First-principles data

SnPb3Ge4Si4 [P1] by DFT-PBE (remark: doubtful: it includes the strain energy of another functional's geometry) → E_mix (ref. SnGeSi and PbGeSi, both Ima2) 11.13 meV/atom